Computed values

| Formula | Symmetry | Case | Theory | Remark | Result | observed |
|---|---|---|---|---|---|---|
| ordered PbGe0.5Sn0.5 | #160 | - | GGA-PBEsol | - | average DOS within approximately ±0.2 eV of the Fermi level 0.230 states/eV per atom; ⟨vF⟩ 6.570 10⁵ m/s | - |
| HInO2 | #31 | (001)-plane biaxial strain: -1.2% | GGA-PBEsol | doubtful | hole effective mass mh* harmonically averaged over directions 1.803 m₀ | - |
| GeHfO4 | Cmmm | - | revPBE | - | transverse acoustic velocity vT in polycrystalline form 3.685 km/s; Debye temperature from elastic wave velocities 539.0 K | - |
| Mn5Ni4Zn3O16 | P-4m2 | - | PBE+U | - | atomic volume 10.8 Å³ per atom | - |
| LiAuTe | Fddd | -1.5% uniaxial strain along [010] | GGA-PBE | - | computed minimum direct band gap 1.708 eV | - |
| bismuth manganite | #146 | - | r²SCAN | not the ground state | max. atomic spin moment ms 3.959 μ_B | BiMnO3 (monoclinic perovskite, C2): ordered moment 3.2 μB (for Mn, 20 K, neutron powder diffraction) |
| FeNi | Pm-3m | on the lattice of FePd | WC | - | computed electronic band gap 0.00 eV | - |
| CdCu3O4 | #6 | (001)-plane biaxial strain: +3.6% | PET-OMat-S (machine-learned potential) | - | elastic strain energy 10.41 meV atom⁻¹; average in-plane stress (tensile positive) 3.708 GPa | - |
| sodium tetrachloroindate | #156 | - | GW (G₀W₀@PBE) | - | computed minimum direct band gap 1.170 eV | - |
| ZrTi3Si3Ge | #6 | (010)-plane biaxial strain: +0.75% | GGA-PBEsol | - | atomic volume 15.7 Å³ per atom | - |
| niobium diselenide | - | 2D slab | optB88-vdW | - | ΔHf -0.76 eV per atom | - |
| magnesium titanate | #221 | - | GGA-PBEsol | - | me* 0.31 m₀ | - |
| VMoN2 | Pmm2 | - | r2SCAN+rVV10 | - | average DOS within approximately ±0.2 eV of the Fermi level 0.454 states/eV per atom | - |
| ordered Hf0.5Ti0.5O2 | #119 | +1.5% shear, axes [110] and [001] | GGA-PBEsol | doubtful: the cells may differ in a second way, such as a distortion that only some of them made, so their differences needn't come from the stated change | computed minimum direct band gap 2.801 eV | - |
| SrPbTi2O6 | Pmm2 | - | GGA-PBEsol | - | longest Pb–neighbour distance in the first coordination sphere 2.567 Å | - |
| ZnSc2GeO6 | #87 | - | GGA-PBEsol | - | atomic volume 10.4 Å³ per atom | - |
| CsPbBr2I | #123 | +1.6% uniaxial deformation along [110] | PET-MAD-S 1.6 (machine-learned potential) | - | atomic volume 45.0 Å³ per atom | - |
| InAl2P3 | P3m1 | - | GGA-PBEsol | - | crystallographic density Dx 3.290 g cm⁻³; average nearest-neighbor distance ⟨dNN⟩ 2.390 Å; lattice constant a 3.962 Å; c lattice constant 9.716 Å; average P-site bond length (4 nearest neighbors) 2.429 Å | - |
| ScInAl2N4 | #1 | P1 ordered phase, 56% dissimilar pairs | PET-MAD-S 1.6 (machine-learned potential) | - | atomic volume 12.4 Å³ per atom | - |
| TiNb2Mo3N6 | #156 | - | r²SCAN | - | lattice constant a 2.884 Å; c lattice constant 17.04 Å; crystallographic density Dx 8.195 g cm⁻³; average nearest-neighbor distance ⟨dNN⟩ 2.174 Å; shortest Ti nearest-neighbour distance 2.118 Å; longest Ti–neighbour distance in the first coordination sphere 2.141 Å | - |
| NaTl2MnO3 | #136 | - | r²SCAN | - | max. atomic spin moment ms 3.640 μ_B | - |
| alpha-ferrous sulfate | - | spin-polarized, FM | HSE | - | computed electronic band gap 3.87 eV | - |
| In2GaAlO6 | #187 | (11-20)-plane biaxial strain: -1.5% | HSE06@PBE | - | computed electronic band gap 3.26 eV | - |
| AgCu2Ga | #123 | (001)-plane biaxial strain: +1% | DFT-LDA | - | average DOS within approximately ±0.2 eV of the Fermi level 0.275 states/eV per atom; ⟨vF⟩ 10.51 10⁵ m/s | - |